DFT results

1. Si(100)-(2×1), with one OH and one H on each dimer, and every OH on the same side of the row, N atom (in C16H41HfN4; bonded to H, 2 C and Hf) of reacted Hf(NEt2)4 (turned into C16H41HfN4 (with H from the slab, on O)), coverage 0.42 per nm²: HSE06 ΔSCF on r2SCAN+rVV10 geometries (remark: its lab check passed, but had no case like this; the surface is metastable, as it has a lower form; other products may be lower) core-level N 1s binding energy (from the vacuum level of the adsorbate-free surface, calibrated to one measured line) 404.22 eV
2. CHCHCHCHC* dissociation to CHCHCH* + CHC* on Mo5Si3(110)-Si: optB88-vdW//rev-vdW-DF2 (remark: the same calculation in rev-vdW-DF2 missed its lab check) activation barrier from the adsorbed reactant 1.26 eV
3. aqueous cleavage of the Si-C bond of Si(OH)2-CH2 in the ring Si(OH)2CH2(SiH2CH2) (a cluster model of SiC or SiCO) by HF, 3 extra explicit H2O, [etchant] = 1 M, associative pathway: B3LYP-D4/C-PCM (remark: this method missed its lab check) Gibbs energy rise at 25 °C (between the two points that set ωB97M-V's barrier) 111.8 kJ/mol
4. m-phase HfO2(001) on an amorphous SiO2 layer, O atom (bonded to 1 H at 0.98 Å and 2 Hf at 2.04 to 2.17 Å; bonded to the added H; 0.7 Å into the monoclinic HfO2 from the interface) at interstitial H (charge +1; 0.2 Å into the monoclinic HfO2 from the interface) in a stack: r2SCAN ΔSCF on HSE06 geometries (remark: atoms' shifts narrowly missed their lab check; one small model of the interface) core-level O 1s binding-energy shift (relative to the mean line inside the monoclinic HfO2 without the defect) 1.86 eV
5. fifth intermediate in the aqueous cleavage of the Si-O bond of Si(OSiH3)F2-OSiH3 (a cluster model of SiO2) by OH⁻, 6 further explicit waters, etchant at 1 mol/L, associative path; at this point: adduct: B3LYP-D4/C-PCM Si-O distance (bond to the leaving group) 1.913 Å
6. OsAl (Pm-3m), free-standing 0.21 nm thick (110) film, 1 atomic layer, 300 K, current along [1-10]: PBEsol on rescaled r2SCAN geometries (remark: not checked against measurements; the relaxation wasn't fully converged) ballistic conductance per width (Fermi level shifted by -0.2 eV) 5.23 G₀/nm, ballistic conductance per width (Fermi level shifted by -0.1 eV) 5.19 G₀/nm, ballistic conductance per width (Fermi level shifted by +0.1 eV) 4.80 G₀/nm, ballistic conductance per width (Fermi level shifted by +0.2 eV) 4.47 G₀/nm
7. gas-phase reaction of Pt(CH3)2(cod) with Si2Cl6 giving Pt(SiCl3)(CH3)(cod) and SiCl3CH3, cod: 1,5-cyclooctadiene: transition-state theory with Eckart tunneling on PBE0-D3(BJ)//ωB97X-D3(BJ) (remark: not checked against measurements; part of the path wasn't followed, so the barrier may be higher) log10 of the rate constant in cm³ molecule⁻¹ s⁻¹ (100 °C, high-pressure limit) -34.1, log10 of the rate constant in cm³ molecule⁻¹ s⁻¹ (200 °C, high-pressure limit) -30.4, log10 of the rate constant in cm³ molecule⁻¹ s⁻¹ (300 °C, high-pressure limit) -28.0, log10 of the rate constant in cm³ molecule⁻¹ s⁻¹ (400 °C, high-pressure limit) -26.3
8. short-circuited TaN(111)/Hf0.5Zr0.5O2(001)/TaN(111) capacitor with a polar Pca2_1 film and Ta-terminated electrodes, 8 cation planes thick, ordered alloy, rock-salt TaN strained to fit the film, abrupt single-domain model, polarization counted from cubic fluorite, with 1 O added for each outermost cation at its top interface, polarized toward the top interface, planes counted from the interface that the polarization points away from: r2SCAN+rVV10 (remark: not checked against measurements; an electrode reconstructed) density of states at the Fermi level in cation plane 7 0.021 per eV per cation, density of states at the Fermi level in cation plane 8 0.069 per eV per cation
9. alpha-aluminum(III) oxide, Ga atom occupying an Al lattice site complexed with an Al vacancy, charge 0, spin 3/2, about C1 symmetry, nucleus: O with 2 Al at 1.87 to 1.93 Å and 1 Ga at 2.03 Å, with the most spin: PBEsol on HSE06 geometries (remark: a state with opposed spins is lower; the ground state is unsure) isotropic ¹⁷O hyperfine coupling a -8.68 MHz, axial ¹⁷O hyperfine coupling b (A∥ = a + 2b) -29.7 MHz, quadrupole coupling eQVzz/h of ¹⁷O -8.64 MHz, net spin on the atom (in its Voronoi cell) 0.593 electrons
10. atomic H adsorbed on Si-terminated CoSi2(111) precovered with 3.4 acac per nm², 1.49 nm² cell, acac: acetylacetonate: r2SCAN+rVV10//rev-vdW-DF2 (remark: the same calculation in rev-vdW-DF2 missed its lab check on clean surfaces; the surface itself rearranges; the layer rearranges into a lower form than its reference; the clean surface's cell may differ in width) change in adsorption energy from the clean surface (positive if weaker) 0.16 eV
11. V-substituted 4H-SiC (P63mc, 6.25% of Si atoms replaced, dopant density 3.0×10²¹ cm⁻³), periodic array of neutral dopants, site beside 4 C (quasi-cubic), at the undoped r2SCAN lattice, no spin-orbit coupling: HSE06 on r2SCAN geometries (remark: not checked against measurements) computed mean energy of the lowest majority-spin V d level in the gap (above the valence band edge) 1.51 eV, computed bottom of the lowest majority-spin V d level in the gap (above the valence band edge) 1.45 eV, computed top of the lowest majority-spin V d level in the gap (above the valence band edge) 1.63 eV, filling of the lowest majority-spin V d level in the gap 90 %, share on V of the lowest majority-spin V d level in the gap 82 %
12. Zn_Cu at the θ-CuAl2(001)/TiN(001) CSL interface with Al termination of the θ-CuAl2, Γ = 1/0.72 atoms/nm², 1:4 interface supercell, twisted by 0°, TiN lattice strained 0.3% and 0.3%: RPBE (remark: the same calculation in r2SCAN missed its lab check; an idealized interface, with no sites tried inside the TiN) Rice-Wang change in the work of separation per solute atom (negative if embrittling) (solute on the CuAl2 fracture surface) -0.21 eV
13. reaction dmap* → CH3CHCH2N(CH3)CH3* + O* on Ni/Si-terminated NiSi(010) (axes b < a < c), dmap: 1-dimethylamino-2-propoxide: rev-vdW-DF2 C-O distance in the transition state (breaking bond) 2.14 Å, magnitude of the transition state's imaginary frequency (rigid slab) 250 cm-1, net Bader charge on the adsorbate in the transition state -1.30 e, zero-point correction to the forward barrier -0.14 eV
14. N2H4* → NH2NH* + H* on Mo(321) precovered with 3.0 (CH3)3CN/nm², in-plane cell area 1.67 nm²: optB88-vdW//rev-vdW-DF2 (remark: the same calculation in rev-vdW-DF2 missed its lab check on clean surfaces' barriers; the layer rearranges into a lower form than its reference; the layer has a lower arrangement that the search missed; the search may have missed a lower arrangement of the layer) reverse activation barrier from the separately adsorbed products 1.76 eV
15. surface decomposition of CH3N* to CH2N* + H* on the Al termination of Ni2Al3(10-11): harmonic transition-state theory on r2SCAN+rVV10//rev-vdW-DF2 (remark: the same calculation in rev-vdW-DF2 missed its lab check on barriers) log10 of the forward rate constant in s⁻¹ (200 °C) 4.4, log10 of the forward rate constant in s⁻¹ (300 °C) 5.9, log10 of the forward rate constant in s⁻¹ (400 °C) 6.9, log10 of the backward rate constant in s⁻¹ (300 °C, per site at unit coverages) 4.7
16. interstitial H near the HfO2/Ge(001) interface, 5.3 Å into the Ge from interface 2, the lower (001) face of Ge against HfO2, bonded to 2 Ge at charge +1, bonded to 1 Ge at charge -1, Fermi level at the VBM of Ge, against H2 molecules: HISS (remark: one site in one model; its depth differs with its charge; not checked against measurements) formation energy (charge +1) 0.86 eV
17. water-induced Ge–Si bond scission in aqueous GeF3-SiH3 (a molecular model of SiGe), +3 explicit H2O, pure H2O, associative: PBE0-D3(BJ)/SMD//B3LYP-D4 (remark: this method missed its lab check) Gibbs energy of the first transition state relative to the separated reactants (Ge-O forms and 2 H transfers, 25 °C) 57.2 kJ/mol, Gibbs energy of the second transition state relative to the separated reactants (Ge-Si breaks and H transfer, 25 °C) 179.8 kJ/mol, Gibbs energy of the product complex relative to the separated reactants (25 °C) 5.7 kJ/mol
18. Mg_4 on the (101) surface of α-cristobalite SiO2 bearing 4.9 F atoms per nm², energetically preferred 3D or upright adsorption geometry: r2SCAN+rVV10 shortest Mg-Mg distance within the cluster 3.03 Å, shortest distance to a surface F atom 3.37 Å, net Bader charge on the cluster 0.15 e, net Hirshfeld spin moment on the cluster 0.0 μB, adhesion energy against the free cluster frozen in this shape (positive if bound) 0.28 eV
19. amorphous In-Zn oxide (In:Zn = 1:5), In atom (bonded to 5 O; 2.90 Å from the defect) at an O vacancy (charge +2; the missing O was bonded to 2 In and 2 Zn; nearest metals Zn at 2.0 Å, In at 2.4 Å, Zn at 2.6 Å, In at 2.9 Å and Zn at 3.3 Å): DFT-r2SCAN (remark: not checked against measurements; a learned potential made the glass; without the cell's charged background, about 0.2 eV higher per unit of positive charge; with the core hole its sign may differ) initial-state In 1s binding-energy shift (relative to its element's mean in the defect-free film) 0.51 eV, initial-state In 1s binding-energy shift (relative to the same atom without the defect) 0.20 eV
20. amorphous Ga-Zn oxide (Ga:Zn = 1:2), hydroxyl's O at interstitial H (charge +1): LAK with a full core hole on r2SCAN geometries (remark: such values missed their lab check; a learned potential made the glass; most sites include a lasting rearrangement of the glass) shift of the onset of the O K-edge absorption (relative to the same atom without the defect, highest of 27 sites) 2.67 eV, scatter (1σ) of the shift of the onset of the O K-edge absorption (over 27 sites) 0.35 eV, shift of the onset of the O K-edge absorption (relative to the same atom without the defect, mean over the 7 sites where it's bonded to 1 Ga and 1 Zn) 1.73 eV, shift of the onset of the O K-edge absorption (relative to the same atom without the defect, mean over the 6 sites where it's bonded to 1 Ga and 2 Zn) 1.75 eV, shift of the onset of the O K-edge absorption (relative to the same atom without the defect, mean over the 3 sites where it's bonded to 2 Zn) 1.72 eV, shift of the onset of the O K-edge absorption (relative to the same atom without the defect, mean over the 9 sites where it's bonded to 3 Zn) 1.97 eV
21. one Br atom on free-standing graphene with a 21.8° tilt boundary of pentagons and heptagons: rev-vdW-DF2 on r2SCAN+rVV10 geometries (remark: barely checked against measurements; a lower site may be missing) binding energy (at its deepest site, against the free atom, positive if bound) 0.90 eV, energy relative to ½ Br2 (at its deepest site) 0.33 eV, energy relative to an adatom on the pristine sheet (at its deepest site) -0.04 eV
22. unsupported (101) nanosheet comprising 6 cationic layers of orthorhombic Pca21-Hf0.5Zr0.5O2, polar axis [001], Hf planes alternating with Zr planes, 1×2 cell, 1 × (O²⁻ adsorbed on the + face, O²⁻ removed from the − face) per 74 Å² cell: r2SCAN on r2SCAN+rVV10 geometries (remark: not checked against measurements) vacuum level at the polarization's positive face minus that at its negative face 0.35 eV
23. a Ge dangling bond (backed by two Ge and one O) with added NH2 near the interface of Al2O3 on Ge(001), 0.8 Å into the Ge from interface 1, the upper (001) face of Ge against Al2O3: DFT-r2SCAN (remark: one site in one model; the site was built around H, so may be tight; a lower structure may be missing; the passivant also bonds to other atoms; not checked against measurements) binding energy (positive if bound) relative to a free NH2 radical (charge 0 before and after) 3.49 eV, binding energy (positive if bound) relative to a free NH2 radical (Fermi level at the VBM of Ge) 3.39 eV, binding energy (positive if bound) relative to a free NH2 radical (Fermi level at mid-gap of Ge) 3.26 eV, binding energy (positive if bound) relative to a free NH2 radical (Fermi level at the CBM of Ge) 3.13 eV
24. calcium-doped ZrO2, monoclinic P21/c polymorph, 6.25% cation-site substitution, 3.12% of O sites vacant as compensation, polar-phase (001) in-plane lattice, ε∥ = +2%, this phase in its lowest-energy epitaxial orientation, single quasirandom Zr30Ca2O62 supercell: r2SCAN+rVV10 (remark: not checked against measurements) mean static permittivity (at fixed strain) 19.2, static permittivity normal to the film (at fixed strain, with its long axis in the film's plane and its twofold axis in the film's plane) 21.2, mean optical permittivity 4.74, lowest principal static permittivity (at fixed strain) 16.4, middle principal static permittivity (at fixed strain) 20.0, highest principal static permittivity (at fixed strain) 21.2